When the (101) facet of lithium copper sulfide (LiCuS) in No. 131 (film 9.5 angstroms in thickness) is calculated with DFT (r2SCAN), the computed minimum direct band gap is 1.169 eV.
When AlBN₂(010) surface in No. 26 (film 5.0 angstroms in thickness) is calculated with DFT (r2SCAN), the computed minimum direct band gap is 3.320 eV.
We ran HSE06@PBE on the (100) facet of indium gallium phosphide (In₂GaP₃) in No. 119 (film 6.1 angstroms in thickness) and found that its computed minimum direct band gap is 1.539 eV.
When the (11-20) facet of magnesium cadmium zinc oxide (Mg₂CdZnO₄) in No. 156 (film 6.6 angstroms in thickness) is calculated with hybrid DFT (HSE06), the computed minimum direct band gap is 3.205 eV.